Computed values

Task: estimate the B3LYP-D4/C-PCM result for Si–H oxidation in Si(SiH₃)₂(OH)–H (Si model cluster) by HO₂⁻(aq) (3 further explicit waters, etchant at 1 mol/L, multistep oxidation) (remark: this method missed its lab check).
Answer: ΔG(lower → upper point) at T = 25 °C using the barrier-determining pair from ωB97M-V 62.6 kJ mol⁻¹

Task: estimate the RPBE result for HBr on bare θ-TaN(0001) with an Ta outermost layer (coverage 1.12 per nm², intact) (remark: the surface is metastable, as it has a lower form; at best metastable, as a reacted form is lower in r2SCAN+rVV10).
Answer: min. d(Br–Ta), adsorbate Br to surface Ta 2.82 Å

Q: What does PBEsol on r2SCAN geometries give for molybdenum in an interstitial position in NiSi (Pnma) (remark: not checked against measurements; it pushes an atom of Ni off its site)?
A: The solution energy of Mo relative to bulk Mo is 2.19 eV.

Task: estimate the r2SCAN + a Boltzmann size-effect model result for Y₂Rh₃Ge (R3̄m) ((11-20) top surface, current along [1-10-1], single crystal with fully diffuse surfaces) (remark: not checked against measurements; its bulk resistivity comes from a calculation that missed its lab check).
Answer: electrical resistivity as a 5 nm thin film at 295 K 35.9 μΩ-cm, electrical resistivity as a 10 nm thin film at 295 K 30.9 μΩ-cm and electrical resistivity as a 20 nm thin film at 295 K 28.2 μΩ-cm

Q: What does r2SCAN+rVV10 with HSE06 band edges + a hydrogenic model with r2SCAN's band mass give for Nb on Sn's site in α-SnO (P4/nmm) (remark: an unsure finite-size correction; less sure for a partly filled d or f shell; this method missed its lab check)?
A: The (+/0) thermodynamic transition level above the valence band edge is 0.26 eV and the donor ionization energy (+/0) is 0.01 eV.

Task: estimate the r2SCAN+rVV10 result for a shorted capacitor of polar (Pca21) HfO2 (001) between C-ended TaC(111) electrodes (8 cation planes thick, rock-salt TaC strained to fit the film, single domain, polarization counted from cubic fluorite) (remark: this method missed its lab check; an electrode reconstructed; an interface reacted; includes any change in the interface's bonding).
Answer: ΔΦ_B for electrons (P away from electrode − P toward electrode) -0.44 eV, change in electron Schottky barrier height on polarization reversal, scaled to a thick film (P away from minus toward the electrode) -0.37 eV and screening length λ_eff -0.030 Å

Q: What does hybrid DFT (HSE06) give for boron in an interstitial position in 4H-SiC (4H polytype, charge +2, spin 1/2, about C3v symmetry, nucleus: Si with 4 C at 1.87 to 1.94 Å, 2.46 Å from the atom with the most spin, mean of 3 alike)?
A: The local spin population from Voronoi analysis is 0.043 electrons, the s-projected spin magnetization within the atom's PAW sphere is 0.005 electrons, the PAW-sphere p spin population of the atom is 0.002 electrons and the integrated d spin density inside the atomic PAW sphere is 0.014 electrons.

Q: What does PBEsol + defect scattering theory give for magnesium replacing iridium in IrAl (Pm3̄m) (remark: not checked against measurements; spin-orbit coupling would change it)?
A: The dilute-limit defect resistivity per at.% is 4.81 μΩ cm per at.%.